According to MACE-MPA-0 (machine-learned potential), BaSrLaRuO₆ (space group R3, No. 146) (uniaxial [112̄0] strain of +3%) (remark: not the ground state) has an E(ε) − E(0) of 4.638 meV atom⁻¹ and a uniaxial stress (tension positive) of 3.437 GPa.

At the DFT-PBEsol level, CsRbGe2F6 (space group Pm) shows a volume of 21.0 Å3/atom.

At the SevenNet-0 (machine-learned potential) level, La₂InGe (space group Fm3̄m, No. 225) shows a softest optical mode frequency at q = 0 (negative if unstable) of 46.24 cm^-1.

At the DFT-HSE06 level, SrMn₂P₂ (space group P3̄m1, No. 164) (remark: doubtful: it relaxed to a cell whose proportions differ from the given one's by over 8%) shows a volume of 22.6 Å3/atom.

According to DFT (LDA), Zn₆S₃Se₂Te (space group P3m1, No. 156) (biaxially strained by +1.5% in the (0001) plane, cell otherwise fixed) has an E(ε) − E(0) of 4.988 meV atom⁻¹ and an average of the two in-plane principal stresses (tension taken as positive) of 2.413 GPa.

According to DFT-r2SCAN, BeCd₄Se₂Te₃ (space group Cm, No. 8) has a directionally averaged hole effective mass (harmonic mean) of 0.285 m0.

According to HISS+SOC, TePCl (space group P3m1, No. 156) has a calculated VBM–CBM gap of 1.82 eV.

At the rev-vdW-DF2 level, LaZn3 (space group Pmmn) (on the lattice of LaAl3) shows a near-Fermi-level density of states (DOS, window half-width ≈ 0.2 eV) of 0.851 states/eV per atom.

At the DFT-HSE06 level, CaAu₂Al (space group P6₃/mmc, No. 194) shows a volume of 21.0 Å3/atom.

According to DFT-PBEsol, AlGa₃N₂P₂ (space group P3m1, No. 156) has a C44 of 46.17 GPa, a Poisson's ratio from the Hill-averaged bulk and shear moduli of 0.285, a HV (empirical estimate) of 8.414 GPa, a longitudinal acoustic velocity (polycrystalline average) of 6.529 km/s, a shear sound speed (polycrystalline) of 3.578 km/s and a Debye temperature derived from elastic moduli of 475.8 K.

At the DFT-r2SCAN level, Cr₅MoSi₂ (space group P4̄m2, No. 115) shows a near-Fermi-level density of states (DOS, window half-width ≈ 0.4 eV) of 0.647 states/eV per atom, a maximum phonon frequency at Γ (simulation cell) of 430.2 cm^-1 and a mixing enthalpy with respect to Pm3̄n Mo₃Si and Pm3̄n Cr₃Si of 43.09 meV atom⁻¹.

According to r²SCAN+rVV10, CdAu₂Sn (space group Fm3̄m, No. 225) has a volume of 20.0 Å3/atom.